Within HSE06-D3(BJ)//r2SCAN+rVV10, Mo(CO)6 adsorbed on a full inhibitor layer of acetic acid (bound by AcOH + NH2* → C2H3O2* + NH3; 4.3 per nm²) on amorphous Si3N4 with 4.3 NH2 and 4.3 NH per nm² (1.16 nm² cell) (remark: not checked against measurements; one patch of a glass that a learned potential made; the slab has a lower form) is found to have an adsorption energy for molecular (undissociated) adsorption, negative if favorable of -0.64 eV.